Crystal	Functional	Remark	Result
CsCl-type HoMg(100)/triclinic CaGe2O5(010)	r2SCAN+rVV10	this method failed a lab check: work of separation	work of separation 4.04 J/m²
gallium nitride with a Nb0.6Hf0.4O1.97N0.22 overlayer	dielectric-dependent PBE0	a learned potential made the glass	computed insulator gap 4.309 eV